DFT results

r²SCAN+rVV10 gives Ru(EtCp)2 adsorbed on hydroxylated bixbyite In2O3(111), with 3.4 bridging OH per nm² (coverage 0.56 per nm², intact) a net Bader charge on the adsorbate of -0.01 e and a vacuum level shift on adsorption of -0.07 eV.
RPBE//rev-vdW-DF2 predicts that the reaction Ir(C2H4)2(acac)* → Ir(C2H4)(acac)* + C2H4* on Ir(100) (acac: acetylacetonate) (remark: it probably has a faster way to split) has an activation barrier from the adsorbed reactant of 0.16 eV and an energy of the transition state relative to the gas-phase reactant of -0.51 eV.